Computed values

- aluminium in Fm-3m, cubic, Si substitutional: r²SCAN + defect scattering theory dρ_0/dc (c → 0) 0.717 μΩ cm per at.%
- *CH4 → *CH3 + *H over Rh(111): harmonic transition-state theory on r²SCAN+rVV10//rev-vdW-DF2 (remark: the same calculation in rev-vdW-DF2 missed its lab check on barriers; the slab's lower magnetic state isn't used) log10 of the forward rate coefficient in s⁻¹ at 200 °C 6.3, log10 of the forward rate coefficient in s⁻¹ at 300 °C 7.1, log10 of the forward rate coefficient in s⁻¹ at 400 °C 7.7, log10 of the reverse rate constant in s⁻¹ at 300 °C, per site at unit coverages 6.9, log₁₀ of the surface reaction probability per collision from the gas phase at 300 °C -3.6
- N_O defect in a-In-Ga-Zn-O with a cation ratio of In:Ga:Zn = 2:2:1: HSE06 hybrid DFT (remark: a learned potential made the glass; not checked against measurements, and a related check on crystals missed) σ[ε(+1/-1)], site-to-site 0.20 eV, width (standard deviation) of the distribution over sites of VBM-referenced (+1/-1) transition levels 0.22 eV
- peroxide O-O bond arising from self-trapping of holes (net charge +2) in the amorphous InGaZnO4 network, location: within a few Å of O (VBM site), original bonds: Zn 1.89 Å, Zn 1.98 Å, Zn 2.00 Å, Zn 2.00 Å: HSE06 (relaxed in HSE06) (remark: a learned potential made the glass; not checked against measurements, and a related check on crystals missed; one site in one model) effective correlation energy U -0.67 eV
- amorphous Ti37Al27C36 with one added Ir atom, optimized from starting points in the largest free-volume pockets, avg. over sites: PBEsol on r²SCAN geometries (remark: not checked against measurements; a learned potential made the glass) dissolution energy relative to bulk Ir -1.42 eV
- tantalum(III) nitride in P-6m2, hexagonal, isolated [2-1-10] wire in vacuum, 0.43 nm in diameter,, Ta2N2 per period, 4 atoms in total: PBEsol on rescaled r²SCAN geometries DOS at E_F 0.628 states/(eV atom)
- reaction Ni(EtCp)* → Ni(cyclo[C(CHCH3)CHCHCHCH])* + H* on Si-terminated NiSi2(111): optB88-vdW//rev-vdW-DF2 (remark: this method puts whole depositions too far uphill; a bond is so stretched that an adsorbate may be little more than its pieces) reaction energy at infinite separation of the adsorbed species -0.13 eV
- Ir/Ir via interface, fcc (001) on both sides, with 15.2 O atoms/nm² at the interface, from bottom to top, no twist between close-packed directions: r²SCAN + Landauer transport (remark: this method missed its lab check on sharp joins of pure metals; an idealized interface; a lower structure may exist) specific resistance 0.953 fΩ m², mean electron reflectance 65.8 %, Landauer conductance divided by cross-sectional area 0.6902 ×10¹⁵ S/m²
- free-standing (112) slab of tetragonal (P42/nmc) ZrO2 with 8 cation layers, H2O adsorbed on both surfaces at 5 per 37 Å² each, indexed to lattice parameters 3.6, 3.6 and 5.2 Å: r²SCAN+rVV10 (remark: not checked against measurements; it may have no barrier to the lower form; only metastable) ECoN in cation layer 1 from the surface (mean of both sides) 6.5, ECoN in cation layer 2 from the surface (mean of both sides) 6.2, ECoN in cation layer 3 from the surface (mean of both sides) 6.2, ECoN in cation layer 4 from the surface (mean of both sides) 6.5
- Al0.67Sc0.33N with 8.33% cation-site La doping in the layered-hexagonal (h-BN-type) phase, layers held planar, Al28Sc16La4N48 SQS supercell, one configuration, coherent with wurtzite (0001) at +3% biaxial strain: DFT (PBEsol) (remark: not checked against measurements) lattice parameter a 3.433 angstrom, c 4.507 angstrom
- He–Pt pair (neutral atoms, isolated), vs. E_cm, classical scattering on the repulsive part of V(r), lowest state found: scalar-relativistic r²SCAN (remark: not checked against measurements) MTCS at 100 eV 1.66 Å², MTCS at 300 eV 0.908 Å², MTCS at 1000 eV 0.401 Å², MTCS at 3000 eV 0.161 Å²
- monoclinic HfO2 in P21/c, V on Hf's site, charge +1, no free-carrier scattering, 1e20 defects/cm³: PBEsol (partly with r²SCAN force constants) + T-matrix and Boltzmann transport (remark: the same calculation in r2SCAN missed its lab check on dopants that give free carriers; the defect's scattering is probably a little low; the host's anharmonic force constants fit less well than usual) avg. phonon-defect relaxation rate 1/τ_def (f = 1.5 THz) 2.8 ns⁻¹, avg. phonon-defect relaxation rate 1/τ_def (f = 2 THz) 10 ns⁻¹, avg. phonon-defect relaxation rate 1/τ_def (f = 3 THz) 44 ns⁻¹, avg. phonon-defect relaxation rate 1/τ_def (f = 4 THz) 57 ns⁻¹, avg. phonon-defect relaxation rate 1/τ_def (f = 6 THz) 81 ns⁻¹, avg. phonon-defect relaxation rate 1/τ_def (f = 8 THz) 140 ns⁻¹
- interstitial H in amorphous In-Ga-Zn oxide (In:Ga:Zn = 1:2:1), charge +1, as a hydroxyl whose O is bonded to Ga at 1.85 Å, In at 2.08 Å, with the next O 1.54 Å from H: r2SCAN meta-GGA (remark: a learned potential made the glass; this method's wavenumbers just missed their lab check) ω(O-H), harmonic stretch 2913 cm^-1, interatomic distance of the O–H bond 1.003 angstrom, q_Bader(H) 0.65 e
- surface reaction CH2C_ads → CHC_ads + H_ads on TiN(100), N/Ti termination: r²SCAN+rVV10//rev-vdW-DF2 (remark: the same calculation in rev-vdW-DF2 missed its lab check) activation energy (E_a) relative to the adsorbed reactant state 1.49 eV
- CH3N(CH2)CH2CH2N(CH3)CH3 adsorbed on CoAl(110) exposing both Al and Co atoms: rev-vdW-DF2 net adsorbate charge (Bader partitioning of the electron density) -0.51 e, work-function difference between the surface with and without the adsorbate, one adsorbate per 0.91 nm² -1.57 eV, highest harmonic vibrational frequency of the adsorbate 3030 cm^-1
- amorphous gallium-zinc oxide (1:1 Ga:Zn), O atom (bonded to 1 Ga and 3 Zn; 2.64 Å from the defect) at an O vacancy holding one H (charge +1; as H on metal; the missing O was bonded to 2 Ga and 2 Zn; nearest metals Ga at 1.8 Å, Zn at 2.0 Å, Ga at 2.5 Å, Zn at 2.7 Å and Zn at 2.9 Å): HSE06 on r²SCAN geometries (remark: such values missed their lab check; a learned potential made the glass) oxygen-17 quadrupolar coupling C_Q 3.13 MHz
- amorphous form of Ga2O3, Ga atom (bonded to 5 O; 3.71 Å from the defect) at interstitial H (charge -1; as H on metal; nearest metals Ga at 1.5 Å, Ga at 3.0 Å, Ga at 3.1 Å, Ga at 3.1 Å and Ga at 3.2 Å): HSE06 on r²SCAN geometries (remark: such values missed their lab check; a learned potential made the glass; usually not the lowest form at this charge) ⁷¹Ga QCC (C_Q) 14.3 MHz
- the reaction SiCl2N(C(CH3)(NCH3))(CH3)* → SiClN(C(CH3)(NCH3))(CH3)* + Cl* on Si-terminated MnP-type RhSi(011) (axes b < a < c): RPBE//rev-vdW-DF2 activation energy (E_a) relative to the adsorbed reactant state 0.08 eV
- a-InGaZnO (In:Ga:Zn = 5:1:3), In atom (bonded to 6 O; to 5 O without the defect; 3.45 Å from the defect) at interstitial H (charge -1; as H on metal; nearest metals In at 1.9 Å, In at 2.1 Å, Ga at 2.2 Å, Zn at 3.0 Å and Zn at 3.1 Å): r2SCAN meta-GGA (remark: not checked against measurements; a learned potential made the glass; usually not the lowest form at this charge; without the cell's charged background, about 0.2 eV higher per unit of positive charge; with the core hole its sign may differ) In 1s binding energy shift in the initial-state approximation, relative to the In mean in the pristine film 0.39 eV, initial-state ΔBE(In 1s) vs. the same atom without the defect -0.11 eV
- DB_Si (Ge2O back-bond configuration) near the Si0.75Ge0.25(001)/SiO2/HfO2 interface (Si0.75Ge0.25 at the in-plane lattice constant of Si), 0.4 Å into the Si0.75Ge0.25 from interface 4, the lower (001) face of Si0.75Ge0.25 against SiO2, total charge -1, reaction: Si-H + H in a bond of the channel → bare Si + H2: HSE06 hybrid DFT (remark: one path at one site in one model; the bonds that change differ from those named; this method missed its lab check) activation energy of the forward reaction 1.52 eV
- gas-phase dissociation GeMeBr3 → GeMeBr2 + Br: r²SCAN-D4//ωB97X-D3(BJ) (remark: not checked against measurements) dissociation energy at 0 K 3.30 eV
- molybdenum monophosphide in P-6m2, hexagonal: r2SCAN meta-GGA ⟨q_Bader⟩ (Mo) 0.81 e, ⟨q_Bader⟩ (P) -0.81 e
- 2H-MoSe2 (P63/mmc) with N on 6.25% of the Se sites (2.0×10²¹ cm⁻³), bulk layered crystal, periodic array of neutral dopants, at the undoped r2SCAN+rVV10 lattice, no spin-orbit coupling: r²SCAN on r²SCAN+rVV10 geometries (remark: not checked against measurements; its carriers are neither clearly free nor bound) energy of the conduction valley at 0.25 of the way from K to H relative to the band edge (undoped host) 0.179 eV, change on doping in the energy of the conduction valley at 0.25 of the way from K to H relative to the band edge -0.304 eV, depth of the valence valley at K below the valence band edge (undoped host) 0.322 eV
- gaseous Ta(NMe2)⁻, quartet, anion of: (dimethylamido)tantalum: ωB97X-D3(BJ) Ta–N distance 2.010 angstrom
- W(001)/orthorhombic Hf0.5Zr0.5O2/W(001) stack with 6.0 extra O atoms per nm², mean line of the regular Hf atoms 3 to 5.5 Å from the metal in the orthorhombic Hf0.5Zr0.5O2 in a stack: PBEsol ΔSCF on r²SCAN geometries (remark: one small model of the interface; the stack has a lower, rebuilt form; the oxide's binding energies are probably too high) Hf 4f core-level shift relative to the free HfF4 molecule (solid BE from E_F, molecular BE from E_vac) -8.51 eV
- HfN in Fm-3m, H trapped at a vacancy of Hf, H next to 1 N: r2SCAN meta-GGA (remark: not checked against measurements) vacancy trapping energy of interstitial hydrogen neglecting zero-point energy (positive when trapping is favorable) 0.23 eV, E_bind(H_i–vacancy) incl. ZPE (attraction positive) 0.22 eV
- reaction BF* + H* → HF* + B* on W(110): harmonic transition-state theory on rev-vdW-DF2 (remark: this method missed its lab check on barriers; only an estimate, as no saddle converged) lg(k_f/s⁻¹) at 200 °C, site-normalised, unit coverages -12.8, lg(k_f/s⁻¹) at 300 °C, site-normalised, unit coverages -8.1, lg(k_f/s⁻¹) at 400 °C, site-normalised, unit coverages -4.8, log10 of the reverse rate constant in s⁻¹ at 300 °C, per site at unit coverages 9.2
- the gas-phase reaction Al(CH3O)Cl2 → AlHCl2 + HCHO: PBE0-D3(BJ) (remark: not checked against measurements) Δ_rH(298 K) 218.0 kJ mol⁻¹, Δ_rS(298 K, 1 bar) 144 J/(mol K)
- Al at the fcc Cu Σ7(111) twist grain boundary, 1 solute atom per 1.16 nm²: r2SCAN meta-GGA (remark: not checked against measurements) FS segregation energy with the solute in its most stable site on either fracture surface, substitutional site in bulk Cu as zero (negative = bound) -0.19 eV
- the reaction MoF5(g) + 5/3 (CH3)2NNH2(g) → Mo(s) + 5/3 CH3NCH2(g) + 5/6 N2(g) + 5 HF(g): rev-vdW-DF2 (remark: this method missed its lab check, putting depositions too far uphill) ΔE_el for the reaction 1.55 eV, reaction free energy at 200 °C with each gas at 1 bar -1.97 eV, reaction free energy at 300 °C with each gas at 1 bar -2.63 eV, reaction free energy at 400 °C with each gas at 1 bar -3.30 eV
- wurtzite-type GaN with scandium substituted on 41.7% of the cation sites, film orientation (0001), +3% biaxial strain, Ga28Sc20N48 simulation cell, one quasi-random structure: r2SCAN meta-GGA (remark: the same calculation in r2SCAN+rVV10 missed its lab check) ion-clamped dielectric constant perpendicular to c 5.98, ε_∞,∥ 6.17
- gas-phase dissociative ionization e⁻ + AlMe2(SH) → AlMe(SH) + CH3⁺ + 2 e⁻: r²SCAN-D4//ωB97X-D3(BJ) (remark: not checked against measurements) thermodynamic threshold (T = 0 K) 13.38 eV